{"compound": "MFM capacitor at V = 0 (film: Pca21 Hf0.5Zr0.5O2 (001), both electrodes: TiN (111) with Ti termination)", "system": "8 cation planes thick, ordered alloy, rock-salt TiN strained to fit the film, abrupt single-domain model, polarization counted from cubic fluorite, with Hf in place of all the outermost cations at its top interface", "method": "TASK on r2SCAN+rVV10 geometries", "remark": "not checked against measurements", "ΦBn(P↑) − ΦBn(P↓), averaged over both interfaces [eV]": 0.41}
{"compound": "orthorhombic (Pca2_1) Hf0.5Zr0.5O2(001) ferroelectric capacitor with Mo(110) electrodes at zero bias", "system": "8 cation planes thick, ordered alloy, bcc Mo strained to the oxide's in-plane lattice, abrupt single-domain model, P relative to fluorite (cubic), top Mo electrode with its interface plane replaced by Ru", "method": "TASK on r2SCAN+rVV10 geometries", "remark": "not checked against measurements; an electrode reconstructed", "ΦBn(P↑) − ΦBn(P↓), averaged over both interfaces [eV]": 0.52}